DFT results

DFT-r2SCAN gives tetragonal AuZr2As4 [P-4m2, no. 115] (lattice parameters set to Zr2CuAs4 values) an average DOS within approximately ±0.2 eV of the Fermi level of 0.228 states/eV per atom.
DFT-HSE06 predicts that V2Cr3 [I4/mmm] (+1% biaxial strain in the (110) plane) has an average DOS within approximately ±0.2 eV of the Fermi level of 0.531 states/eV per atom, a strain energy Es of 2.101 meV atom⁻¹ and an average in-plane normal stress (+ tensile, − compressive) of 2.914 GPa.
DFT (LDA) predicts that orthorhombic Ru5Ti [Cmmm, no. 65] has an average DOS within approximately ±0.2 eV of the Fermi level of 1.068 states/eV per atom.
SOGGA gives tetragonal SnGe4C [I-4m2, no. 119] (at p = 2 GPa) an average DOS within approximately ±0.2 eV of the Fermi level of 0.252 states/eV per atom.
HISS predicts that hexagonal Mo3VN4 [P-6m2, no. 187] (applied [0001]–[1-100] shear of +3.6%) has an average DOS within approximately ±0.2 eV of the Fermi level of 0.267 states/eV per atom.
rev-vdW-DF2 gives trigonal MoTiS2Te2 [P3m1, no. 156] (applied [11-20]–[0001] shear of +1.5%) an average DOS within approximately ±0.2 eV of the Fermi level of 0.382 states/eV per atom.
DFT-HSE06 predicts that tetragonal AlCu2CaS4 [I-42m, no. 121] (remark: doubtful: the average over energy may be far from the value at the Fermi level itself, and can even change the other way) has an average DOS within approximately ±0.2 eV of the Fermi level of 0.309 states/eV per atom.
AM05 gives A15 IrNb3 (under biaxial strain of -0.5% in the (001) plane) an average DOS within approximately ±0.2 eV of the Fermi level of 0.676 states/eV per atom, a strain energy Es of 1.509 meV atom⁻¹ and an average in-plane normal stress (+ tensile, − compressive) of -2.683 GPa.
LDA+U gives SrLaO4 [Cm] (remark: doubtful: a missing or small moment may come from starting with too little spin, or none) an average DOS within approximately ±0.2 eV of the Fermi level of 1.111 states/eV per atom.
DFT-PBEsol gives tetragonal Sc2Te [I4/mmm, no. 139] an average DOS within approximately ±0.2 eV of the Fermi level of 0.931 states/eV per atom, an arithmetic mean of the Voigt and Reuss shear moduli of 36.88 GPa, a Hill-averaged Young's modulus of 95.63 GPa, a second-order elastic constant C11 of 112.0 GPa, a second-order elastic constant C12 of 63.30 GPa and a second-order elastic constant C13 of 53.33 GPa.
DFT-PBEsol gives cubic Cu3Li [Pm-3m, no. 221] (applied [110]–[001] shear of +1.2%) an average DOS within approximately ±0.2 eV of the Fermi level of 0.345 states/eV per atom, a strain energy Es of 0.323 meV atom⁻¹ and a shearing stress of 0.786 GPa.
DFT-r2SCAN predicts that LaAg [Cmcm] has an average DOS within approximately ±0.2 eV of the Fermi level of 0.915 states/eV per atom, a ⟨vF⟩ of 2.997 10⁵ m/s, an isotropically averaged Drude plasma energy of 3.091 eV and a direction-averaged resistivity scaling figure of merit (ρ0λ) of 20.80 10⁻¹⁶ Ω m².
DFT-r2SCAN predicts that tetragonal HgCuInSiS4 [I-4, no. 82] (lattice parameters set to AgCuHgSiS4 values) has an average DOS within approximately ±0.2 eV of the Fermi level of 0.431 states/eV per atom.
DFT-HSE06 predicts that Ba2TiFeO6 [Fm-3m] has an average DOS within approximately ±0.2 eV of the Fermi level of 0.119 states/eV per atom, a spin polarization near EF of 99.97 % and a maximum atom-resolved spin moment of 3.818 Bohr magnetons.
MS1 gives cubic CuPdLaY [F-43m, no. 216] an average DOS within approximately ±0.2 eV of the Fermi level of 0.685 states/eV per atom and a ⟨vF⟩ of 4.721 10⁵ m/s.
DFT-r2SCAN predicts that orthorhombic PbSi3CGe3 [Amm2, no. 38] has an average DOS within approximately ±0.2 eV of the Fermi level of 0.235 states/eV per atom.
DFT-PBEsol gives tetragonal MgTa3 [P4/mmm, no. 123] (lattice parameters set to Ta3In values) an average DOS within approximately ±0.2 eV of the Fermi level of 0.800 states/eV per atom and a ⟨vF⟩ of 3.867 10⁵ m/s.
DFT-HSE06 predicts that TaFe4Pd [F-43m] has an average DOS within approximately ±0.2 eV of the Fermi level of 0.577 states/eV per atom, a spin polarization near EF of -22.42 % and a maximum atom-resolved spin moment of 3.006 Bohr magnetons.
HSEsol predicts that cubic Sn2Ag [Fm-3m, no. 225] (under biaxial strain of -1.6% in the (111) plane) has an average DOS within approximately ±0.2 eV of the Fermi level of 0.395 states/eV per atom and an average in-plane normal stress (+ tensile, − compressive) of 1.540 GPa.
DFT-PBEsol predicts that Zr3C2 [P-3m1] (+0.75% biaxial strain in the (11-20) plane) has an average DOS within approximately ±0.2 eV of the Fermi level of 0.481 states/eV per atom, a strain energy Es of 1.635 meV atom⁻¹ and an average in-plane normal stress (+ tensile, − compressive) of 2.258 GPa.
DFT-r2SCAN predicts that monoclinic InCu5 [C2/m, no. 12] (under biaxial strain of +3% in the (001) plane) has an average DOS within approximately ±0.2 eV of the Fermi level of 0.306 states/eV per atom, a strain energy Es of 14.75 meV atom⁻¹ and an average in-plane normal stress (+ tensile, − compressive) of 5.366 GPa.
rMS-RPBEl gives tetragonal Al2AuNb [P4/mmm, no. 123] ((100)-plane biaxial strain: +2%, cell clamped out of plane) an average DOS within approximately ±0.2 eV of the Fermi level of 0.344 states/eV per atom, a ⟨vF⟩ of 4.850 10⁵ m/s, a strain energy Es of 12.45 meV atom⁻¹ and an average in-plane normal stress (+ tensile, − compressive) of 6.084 GPa.
DFT-r2SCAN predicts that rhombohedral IrBa [R-3m, no. 166] (at p = 8 GPa) (remark: doubtful) has an average DOS within approximately ±0.2 eV of the Fermi level of 0.662 states/eV per atom.
DFT-HSE06 gives tetragonal AgRhCa2N [P4/mmm, no. 123] an average DOS within approximately ±0.2 eV of the Fermi level of 0.346 states/eV per atom, an arithmetic mean of the Voigt and Reuss shear moduli of 43.03 GPa, a Hill-averaged Young's modulus of 109.1 GPa, a second-order elastic constant C11 of 120.5 GPa, a second-order elastic constant C12 of 22.77 GPa and a second-order elastic constant C13 of 45.12 GPa.
SOGGA11 gives rhombohedral CuIrBa2 [R3m, no. 160] (at p = 0.5 GPa) an average DOS within approximately ±0.2 eV of the Fermi level of 0.685 states/eV per atom.
DFT-r2SCAN gives delta-Ni3Nb (uniaxially strained by +1% along [010]) an average DOS within approximately ±0.2 eV of the Fermi level of 0.638 states/eV per atom, a strain energy Es of 1.113 meV atom⁻¹ and a uniaxial tensile stress (negative in compression) of 2.891 GPa.
DFT-PBEsol gives Ca2CuSi [Amm2] an average DOS within approximately ±0.2 eV of the Fermi level of 0.532 states/eV per atom, a ⟨vF⟩ of 3.815 10⁵ m/s, an arithmetic mean of the Voigt and Reuss shear moduli of 25.12 GPa, a Hill-averaged Young's modulus of 63.99 GPa, an isotropically averaged Drude plasma energy of 3.216 eV and a direction-averaged resistivity scaling figure of merit (ρ0λ) of 22.02 10⁻¹⁶ Ω m².
DFT-HSE06 predicts that tetragonal RuRhTa2 [P4/mmm, no. 123] has an average DOS within approximately ±0.2 eV of the Fermi level of 0.707 states/eV per atom, an arithmetic mean of the Voigt and Reuss shear moduli of 59.11 GPa, a Hill-averaged Young's modulus of 165.0 GPa, a second-order elastic constant C11 of 397.3 GPa, a second-order elastic constant C12 of 178.7 GPa and a second-order elastic constant C13 of 206.9 GPa.
DFT-PBEsol predicts that TiTaNbRh [F-43m] (on the lattice of TiTaMoRh) has an average DOS within approximately ±0.2 eV of the Fermi level of 0.837 states/eV per atom, an isotropically averaged Drude plasma energy of 4.635 eV and a direction-averaged resistivity scaling figure of merit (ρ0λ) of 10.89 10⁻¹⁶ Ω m².
MS-PBEl gives BaGa2 [Fd-3m] an average DOS within approximately ±0.2 eV of the Fermi level of 0.560 states/eV per atom.
WC gives tetragonal Sn3Te [P4/mmm, no. 123] (remark: doubtful) an average DOS within approximately ±0.2 eV of the Fermi level of 0.503 states/eV per atom and a ⟨vF⟩ of 7.735 10⁵ m/s.
TPSS gives tetragonal NiPt2Ta [I4/mmm, no. 139] an average DOS within approximately ±0.2 eV of the Fermi level of 0.421 states/eV per atom and a ⟨vF⟩ of 4.873 10⁵ m/s.